Computed values

Crystal; Space group; Functional; Compression modulus [GPa]; expt.
Al₂Mn₃Si₃O₁₂; Ia-3d; r2SCAN+U; 179; bulk modulus = 178.8 GPa (spessartite, garnet, single crystal, 298 K, adiabatic, 95 mol% spessartite)
Pb4FeSb6S14; P21/c; r2SCANh; 29; -